| compound | space group | case | experiment | method | remark | result |
|---|---|---|---|---|---|---|
| Al2Te4Se | I4/m | - | - | r2SCAN | - | electron band mass 0.47 m₀ |
| CuPdLaCa | Amm2 | - | - | HSE06 | - | computed bandgap energy 0.00 eV |
| Zn3CdSSe3 | P3m1 | - | - | WC | doubtful: it includes the strain energy of another functional's geometry | E_f -0.64 eV atom⁻¹ |
| Hf2GeN4 | I-42d | -1.2% uniaxial strain along [001] | - | r2SCAN | - | cell length a 7.359 Å; cell parameter along the c axis 6.542 Å; ρ 9.105 g/cm^3; mean distance to the closest neighbouring atom 1.914 Å; shortest N–X distance (X in the first shell) 1.855 Å; maximum first-shell bond length around nitrogen 2.181 Å |
| Zr2VMn | R-3m | - | - | r2SCAN | - | magnetization M 0.78 Bohr magnetons per atom |
| GaInN2 | P3m1 | at 1.5 GPa | - | PET-OMAD-S (machine-learned potential) | - | average volume per atom 13.3 A^3/atom |
| Pb4SSe2Te | P2/m | +0.8% biaxial strain in the (001) plane | - | PBEsol | - | strain energy per atom 0.711 meV atom⁻¹; mean in-plane normal stress in the tension-positive convention 0.504 GPa |
| Au2KRbSeS | Amm2 | +1% biaxial strain in the (001) plane | - | PBEsol | - | lowest zone-center optical phonon frequency (negative if imaginary) 19.66 1/cm; relative permittivity εr (electronic contribution, averaged over directions) 4.790; long-wavelength index of refraction (isotropic average) 2.189 |
| ZnPtRhY | F-43m | - | - | HSE06 | - | computed bandgap energy 0.00 eV |
| HfO2 | P42/nmc | +2% uniaxial strain along [110] | unstrained HfO2 (phase not stated): smallest direct gap 5.9 eV | HSE06 | - | computed minimum vertical band gap 6.234 eV |
| ZnSrTeO5 | C2/c | - | - | HSE06 | - | average volume per atom 13.7 A^3/atom |
| antiperovskite InLa3O | - | - | - | HSE06 | - | mean density of states in a window of roughly ±0.2 eV centred on EF 0.481 states/eV per atom; G_VRH 41.56 GPa; aggregate Young's modulus Y (VRH) 104.2 GPa; c11 127.8 GPa; c12 41.88 GPa; c44 40.64 GPa |
| Zn3HgCd2Te6 | P3m1 | - | - | Stillinger-Weber (force field) | - | c44 15.64 GPa; isotropic Poisson ratio (VRH) 0.324; polycrystalline P-wave velocity 3.458 km s⁻¹; polycrystalline transverse sound velocity 1.765 km s⁻¹; ΘD (elastic) 187.5 K |
| Cd2BeS3 | P3m1 | - | - | LDA | - | computed minimum vertical band gap 1.230 eV |
| Mn6N | P-31m | -1.6% biaxial strain in the (0001) plane | - | r2SCAN | - | lowest zone-center optical phonon frequency (negative if imaginary) 184.2 1/cm |
| half-Heusler RuHfSb | - | - | - | r²SCAN+SOC | - | average volume per atom 20.7 A^3/atom |